DFT results

Calculations on ZrTiAsP (P-6m2) with r2SCAN meta-GGA yield an average Bader volume of Zr of 13.8 Å^3, an average Bader volume of Ti of 10.1 Å^3, an average Bader volume of As of 25.0 Å^3 and an average Bader volume of P of 22.5 Å^3.
With r2SCAN meta-GGA, we obtain for Sr<sub>5</sub>Mg<sub>24</sub> (I-43m, no. 217) an average Bader volume of Sr of 22.6 Å^3 and an average Bader volume of Mg of 27.6 Å^3.